1. a-InGaZnO (In:Ga:Zn = 3:1:1), O atom (bonded to 2 In and 1 Ga at 1.96 to 2.07 Å), defect-free, quenched sample 5: HSE06 on r²SCAN geometries (remark: such values missed their lab check; a learned potential made the glass) ¹⁷O quadrupole coupling C_Q (eQV_zz/h) 5.19 MHz